Computed values

Compound, Space group, Functional, Remark, Result
SrAu4CTe, #160, PW91, -, average DOS within approximately ±0.2 eV of the Fermi level 0.644 states/eV per atom
TiLi, #129, WC, -, atomic volume 17.8 Å³/atom
Ni3Au3InSn, #25, r2SCAN, -, average DOS within approximately ±0.2 eV of the Fermi level 0.735 states/eV per atom; spin polarization around the Fermi energy -39.95 %; largest local spin magnetic moment μ_spin 0.610 μB
Na2Nb3S6Te, #189, PET-OMAD-S (machine-learned potential), without LO-TO splitting, highest phonon wavenumber at q = 0 (without LO–TO splitting) 420 cm-1